Computed values

r2SCAN+rVV10 gives C16H15CdClN2O2S (P-1, #2) an elastic constant (C11) of 26.4 GPa, an elastic constant (C12) of 13.1 GPa, an elastic constant (C13) of 9.3 GPa, an elastic constant (C22) of 17.5 GPa, an elastic constant (C23) of 8.3 GPa and an elastic constant (C33) of 27.4 GPa.

r2SCAN+rVV10 predicts that C5H9N3 (P21/c, #14) has an elastic constant (C46) of 2.6 GPa.